We ran r²SCAN shifted to the HSE06 gap on M-type GdTaO₄ in No. 15 and found that its direct optical absorption onset E_onset at 1 μm⁻¹ is 5.98 eV, its theoretical blueshift of the absorption onset from the bandgap is 0.25 eV, its direct optical absorption onset E_onset at 10 μm⁻¹ is 6.17 eV, its direct-transition absorption coefficient α(589 nm) is 0.00 per μm and its ideal solar cell efficiency for a 0.5 μm thick absorber with direct absorption only is 0.0 %.
We ran r²SCAN shifted to the HSE06 gap on tetragonal Ba₄CaZr₅O₁₅ in No. 123 and found that its direct optical absorption onset E_onset at 1 μm⁻¹ is 5.07 eV, its theoretical blueshift of the absorption onset from the bandgap is 0.43 eV, its direct optical absorption onset E_onset at 10 μm⁻¹ is 5.63 eV, its direct-transition absorption coefficient α(589 nm) is 0.00 per μm and its ideal solar cell efficiency for a 0.5 μm thick absorber with direct absorption only is 0.0 %.
When monoclinic CaH₂P₄O₁₂ in No. 14 is calculated with r²SCAN shifted to the HSE06 gap, the direct optical absorption onset E_onset at 1 μm⁻¹ is 8.42 eV, the theoretical blueshift of the absorption onset from the bandgap is 0.64 eV, the direct optical absorption onset E_onset at 10 μm⁻¹ is 9.71 eV, the direct-transition absorption coefficient α(589 nm) is 0.00 per μm and the ideal solar cell efficiency for a 0.5 μm thick absorber with direct absorption only is 0.0 %.
We ran r²SCAN+U shifted to the HSE06 gap on Mn4O(PO4)2 in P21/c and found that its direct optical absorption onset E_onset at 1 μm⁻¹ is 4.70 eV, its theoretical blueshift of the absorption onset from the bandgap is 0.73 eV, its direct optical absorption onset E_onset at 10 μm⁻¹ is 5.97 eV, its direct-transition absorption coefficient α(589 nm) is 0.00 per μm and its ideal solar cell efficiency for a 0.5 μm thick absorber with direct absorption only is 0.0 %.
We ran r²SCAN+rVV10 shifted to the HSE06 gap on monoclinic AuVO₄ in No. 9 and found that its direct optical absorption onset E_onset at 1 μm⁻¹ is 3.24 eV, its theoretical blueshift of the absorption onset from the bandgap is 0.24 eV, its direct optical absorption onset E_onset at 10 μm⁻¹ is 3.33 eV, its direct-transition absorption coefficient α(589 nm) is 0.00 per μm and its ideal solar cell efficiency for a 0.5 μm thick absorber with direct absorption only is 2.4 %.
We ran r²SCAN shifted to the HSE06 gap on monoclinic CaIn₂F₈ in No. 12 and found that its direct optical absorption onset E_onset at 1 μm⁻¹ is 6.99 eV, its theoretical blueshift of the absorption onset from the bandgap is 0.09 eV, its direct optical absorption onset E_onset at 10 μm⁻¹ is 7.84 eV, its direct-transition absorption coefficient α(589 nm) is 0.00 per μm and its ideal solar cell efficiency for a 0.5 μm thick absorber with direct absorption only is 0.0 %.
When monoclinic RbPbTaO₄ in No. 11 is calculated with r²SCAN shifted to the HSE06 gap, the direct optical absorption onset E_onset at 1 μm⁻¹ is 4.76 eV, the theoretical blueshift of the absorption onset from the bandgap is 0.06 eV, the direct optical absorption onset E_onset at 10 μm⁻¹ is 5.43 eV, the direct-transition absorption coefficient α(589 nm) is 0.00 per μm and the ideal solar cell efficiency for a 0.5 μm thick absorber with direct absorption only is 0.0 %.
We ran r²SCAN+rVV10 shifted to the HSE06 gap on tetragonal BaHI in No. 129 and found that its direct optical absorption onset E_onset at 1 μm⁻¹ is 4.66 eV, its theoretical blueshift of the absorption onset from the bandgap is 1.08 eV, its direct optical absorption onset E_onset at 10 μm⁻¹ is 4.94 eV, its direct-transition absorption coefficient α(589 nm) is 0.00 per μm and its ideal solar cell efficiency for a 0.5 μm thick absorber with direct absorption only is 0.0 %.